DFT results

| crystal | method | remark | interstitial O E_m ∥ [1-10] [eV] | interstitial O E_m ∥ [11-2] [eV] |
|---|---|---|---|---|
| O diffusion along the bcc Ta Σ3[1-10](111) STGB | r²SCAN | this method missed its lab check | 1.96 | 1.96 |